Computed values

[r2SCAN] interstitial carbon at an asymmetric 86° grain boundary in hexagonal close-packed ruthenium, boundary planes (8 9̄ 1 5)/(4 3̄ 1̄ 1̄5), site no. 1 of 84 in order of increasing energy from a machine-learning potential, 0.97 solutes per nm²: shortest C-Ru distance = 2.08 Å, Bader charge of the C solute = -0.90 e, Voronoi volume of the C solute = 9.7 Å³